Computed values

Q: What does DFT (PBEsol) give for LiCuO2 (C2/m)?
A: The shortest Cu nearest-neighbor distance is 1.830 Å.

Q: What does DFT (PBEsol) give for CoCu intermetallic (P2/m)?
A: The shortest Cu nearest-neighbor distance is 2.415 Å.

Task: estimate the DFT (PBE) result for η2-CuAl.
Answer: shortest Cu nearest-neighbor distance 2.413 Å